Simulation summary

Mo5Al22 in Fdd2 by r2SCAN+rVV10//rev-vdW-DF2 => harmonic formation enthalpy at 298 K -0.272 eV/atom
A15 trimolybdenum silicide by r2SCAN+rVV10//rev-vdW-DF2 => harmonic formation enthalpy at 298 K -0.342 eV/atom
CoSb2-type rhodium diphosphide by rev-vdW-DF2 (remark: not checked against measurements) => enthalpy of formation at 298 K from solid Rh and black phosphorus (harmonic approximation) -0.680 eV/atom
Pd5B2 in C2/c, No. 15 by r2SCAN+rVV10//rev-vdW-DF2 (remark: not checked against measurements; counts from a falsely ferromagnetic state of an element) => harmonic formation enthalpy at 298 K -0.279 eV/atom
VCl3 (vanadium trichloride) in R-3, No. 148 by optB88-vdW//rev-vdW-DF2 (remark: not checked against measurements; has imaginary modes; open d shells are described poorly without a U) => heat of formation at 298 K from solid vanadium and Cl2 gas at 1 bar, with harmonic phonons -1.497 eV/atom
zeta-Fe2N-type tungsten hemicarbide by optB88-vdW//rev-vdW-DF2 (remark: not checked against measurements) => harmonic formation enthalpy at 298 K -0.061 eV/atom
VP2 (vanadium diphosphide) in C2/m, No. 12 by rev-vdW-DF2 (remark: not checked against measurements) => enthalpy of formation at 298 K from solid V and black phosphorus (harmonic approximation) -0.656 eV/atom
Al2Pd in Fm-3m, No. 225 by optB88-vdW//rev-vdW-DF2 (remark: counts from a falsely ferromagnetic state of an element) => harmonic formation enthalpy at 298 K -0.668 eV/atom
ZnP4 (zinc tetraphosphide) in P4_12_12, No. 92 by r2SCAN+rVV10//rev-vdW-DF2 (remark: not checked against measurements) => enthalpy of formation at 298 K from solid Zn and black phosphorus (harmonic approximation) -0.154 eV/atom
Magnéli phase Ti7O13 by RPBE//rev-vdW-DF2 (remark: not checked against measurements; has imaginary modes; open d shells are described poorly without a U; a lower electronic state may exist) => heat of formation at 298 K from solid titanium and O2 gas at 1 bar, with harmonic phonons -2.797 eV/atom
AlB2-type ZrB2 in P6/mmm by RPBE//rev-vdW-DF2 (remark: not checked against measurements) => harmonic formation enthalpy at 298 K -1.007 eV/atom
skutterudite iridium triphosphide in Im-3, No. 204 by r2SCAN+rVV10//rev-vdW-DF2 (remark: not checked against measurements) => enthalpy of formation at 298 K from solid Ir and black phosphorus (harmonic approximation) -0.735 eV/atom